Crystal & Space group & System & Theory & Remark & Result \\
\hline
Ag8In3Sn & R3m & - & HSE12 & - & calculated band gap 0.0 eV \\
ZnTa2O6 & P42/mnm & - & vdW-DF2 & - & hole mass (harmonic mean over directions) 1.901 m_e \\
CaYFe2O5 & P4/mmm & - & HSE12s & - & net moment 1.0 μB/atom \\
BaLi4Sb2 & R-3m & - & GGA-PBEsol & - & calculated band gap 0.4 eV \\
KPF6 & R-3 & +1.8% shear strain between [0001] and [11-20] & evGW0@r2SCAN & doubtful: the cell may not be fully relaxed & calculated smallest direct gap 13.18 eV \\
ZrCu2Sn & P63/mmc & -2.4% biaxial strain in the (0001) plane & HSE & - & density of states within about 0.2 eV of the Fermi level 0.099 states/eV per atom \\
Cs2BaGe2Te4 & C2/m & - & GGA-PBEsol & - & energy of formation -0.8 eV/atom \\
Ge5Se7 & C2/m & - & WC & doubtful & density of states within about 0.4 eV of the Fermi level 0.295 states/eV per atom \\